First-principles data

Q: What does r2SCAN+rVV10 give for the etch step (*O)3SiF + HF(g) + HF(g) → (*O)2SiF2 + *OH + HF(g) (HF breaking the Si-O back bond, with a second HF as the proton's relay) on α-quartz SiO2(10-10) at 7.6 vicinal silanol groups/nm² (1.31 nm² cell) (remark: the reference surface relaxed to a lower form)?
A: The zero-point correction to the activation barrier (from the adsorbed state) is -0.08 eV, the zero-point correction to the transition-state energy (relative to the separated reactants) is 0.09 eV, the zero-point correction to the co-adsorption energy of both molecules before reaction is 0.17 eV and the zero-point correction to the reaction energy (from the separated reactants to the separated products) is 0.10 eV.

Q: What does r2SCAN+rVV10 give for the etch step (*Ge)SiI3 → *GeI + SiI2(g) (SiI2 leaving) on H-terminated Ge(111) (one H per surface Ge atom) (1.25 nm² cell)?
A: The zero-point correction to the activation barrier is -0.03 eV and the zero-point correction to the reaction energy (to the separated products) is -0.05 eV.